Formula	Symmetry	Case	Functional	Remark	Result
NiCu	Pm-3m	(110) surface, 8.0 Å film	DFT-PBE	-	surface formation energy 1.68 J/m²
Mg₂Ag	I4/mmm, #139	-	DFT-r2SCAN	doubtful: the k-mesh, or the interpolation on it, may be too coarse	length of lattice vector a 3.375 Å; unit-cell parameter c 10.13 Å